Calculated properties

When H_i near the a-Al2O3/a-InGa3Zn2O8 interface (1.9 Å into the amorphous Al2O3 from interface 1, bonded to 1 O at charge +1, bonded to 1 Ga at charge -1) is calculated with TASK (remark: one site in one model; shallow levels aren't counted), the stable charge across the gap of amorphous InGa3Zn2O8 is 1 e.